## Au<sub>4</sub>InSrZn in I-4m2, No. 119
LDA results
average DOS within approximately ±0.2 eV of the Fermi level: 0.365 states/eV per atom

## ScSbSe in P4/nmm, (110) surface, 13.4 Å film
LDA results
remark: doubtful
average DOS within approximately ±0.2 eV of the Fermi level: 0.522 states/eV per atom